V migration by the interstitial mechanism in C (Fd-3m) (path: the lowest for long-range travel, charge +1) was studied in PBEsol (remark: the same calculation in r2SCAN missed its lab check), where its migration volume (positive if pressure raises the barrier) equals 0.5 Å3, its ∂E_m/∂ε_biax in the (001) plane, tensile strain positive equals -25 meV/%, its minimum strain derivative of the migration barrier over orientations, uniaxial stress along [110] (tensile strain positive) equals -239 meV/% and its maximum strain derivative of the migration barrier over orientations, uniaxial stress along [110] (tensile strain positive) equals 215 meV/%.